Computed values

r2SCAN+D3(BJ)-ATM run on LaPdAg2In4 (R-3m), neutral missing palladium atom, relative to the pure elements, supercell of 32 atoms finished: E_form = 1.19 eV
vdW-DF-cx run on Hf3Rh2CuGaAl2 (Cm), neutral missing hafnium atom (site 2 of 2), relative to the pure elements, supercell of 27 atoms (remark: doubtful: it includes the strain energy of another functional's geometry) finished: E_form = 3.55 eV
HSE06 run on ScRhIn5 (P4/mmm), neutral indium antisite on the scandium site, relative to the pure elements, supercell of 28 atoms (remark: doubtful: it includes the strain energy of another functional's geometry) finished: E_form = 2.65 eV
LDA run on ordered Sr0.25Ca0.75Zn2 (P3m1), neutral missing zinc atom (site 1 of 4), relative to the pure elements, supercell of 36 atoms (remark: doubtful: it includes the strain energy of another functional's geometry) finished: E_form = 2.11 eV
r²SCAN run on Pt4Pd3 (Immm), neutral missing palladium atom (next to 2 Pd and 10 Pt), 35-atom cell, Pd-rich growth conditions finished: E_form = 0.99 eV
PBEsol run on ScTiIrNi (F-43m), neutral Ti-on-Ir antisite, 32-atom cell, from the pure elements finished: E_form = 2.52 eV
HSE06 run on W2S2SeTe (P3m1), neutral S vacancy (site 3 of 4), 36-atom cell, from the pure elements (remark: doubtful: it includes the strain energy of another functional's geometry) finished: E_form = 3.71 eV
vdW-DF-C09 run on SrCr2As2 (I4/mmm), neutral interstitial hydrogen, relative to the pure elements, supercell of 25 atoms (remark: not the ground state; doubtful: it includes the strain energy of another functional's geometry) finished: E_form = -0.14 eV
PBEsol run on Nb2RuPd5 (Pbam), neutral missing palladium atom (site 2 of 3), relative to the pure elements, supercell of 32 atoms finished: E_form = 2.34 eV
PET-MAD-S 1.6 (machine-learned potential) run on ordered PbS0.25Se0.75 (P2_1/m), neutral missing selenium atom (site 3 of 3), relative to the pure elements, supercell of 32 atoms finished: E_form = 2.75 eV
PET-OMat-S (machine-learned potential) run on Hf3NbTi2C6 (C2/m), neutral hafnium antisite on the titanium site, relative to the pure elements, supercell of 24 atoms finished: E_form = -0.25 eV
PET-OMat-S (machine-learned potential) run on Pt3PdNi7 (P1), neutral nickel antisite on the platinum site (site 1 of 3), relative to the pure elements, supercell of 33 atoms finished: E_form = 0.31 eV
BEEF-vdW run on Pd3CuO6 (Cmmm), neutral Pd vacancy (4-fold site), 30-atom cell, from the pure elements (remark: doubtful: it includes the strain energy of another functional's geometry) finished: E_form = 2.87 eV
r2SCAN+D3(BJ) run on In3Se2S (P3m1), neutral selenium antisite on the sulfur site (site 2 of 2), relative to the pure elements, supercell of 36 atoms finished: E_form = 0.16 eV
LDA run on LaAl4 (I4/mmm), neutral Al vacancy (4-fold site), 25-atom cell, La-rich (remark: doubtful: it includes the strain energy of another functional's geometry) finished: E_form = 0.29 eV
HSE06 run on K2Sn2S5 (C2/c), neutral missing sulfur atom (site 3 of 3), relative to the pure elements, supercell of 36 atoms finished: E_form = 1.09 eV
PBEsol run on CoPtSi (F-43m), neutral silicon antisite on the platinum site, relative to the pure elements, supercell of 24 atoms finished: E_form = 1.18 eV
HSE06 run on YSc3In3N7 (Cm), neutral Y-on-Sc antisite (site 2 of 3), 42-atom cell, from the pure elements (remark: doubtful: it includes the strain energy of another functional's geometry) finished: E_form = 0.40 eV
LDA run on W2Mo3AlN6 (P3m1), neutral Mo vacancy (site 3 of 3), 48-atom cell, from the pure elements (remark: doubtful: it includes the strain energy of another functional's geometry) finished: E_form = 2.99 eV
HSE06 run on ordered BaIn3.5Al0.5 (P-4m2), neutral interstitial hydrogen, relative to the pure elements, supercell of 40 atoms (remark: doubtful: it includes the strain energy of another functional's geometry) finished: E_form = 0.35 eV
PBEsol+D3(BJ) run on ordered CdS0.875Se0.125 (P3m1), neutral selenium antisite on the sulfur site (site 1 of 7), relative to the pure elements, supercell of 48 atoms (remark: doubtful: it includes the strain energy of another functional's geometry) finished: E_form = 0.50 eV
r²SCAN run on CoCuIn2 (P4/mmm), neutral In-on-Co antisite, 32-atom cell, from the pure elements finished: E_form = 1.82 eV
LDA run on Ta3Ni (Pm-3n), neutral missing tantalum atom, 32-atom cell, Ni-rich growth conditions (remark: doubtful: it includes the strain energy of another functional's geometry) finished: E_form = 2.81 eV
PBEsol run on Bi2Pd (Fm-3m), neutral missing palladium atom, 24-atom cell, Pd-rich growth conditions finished: E_form = 1.25 eV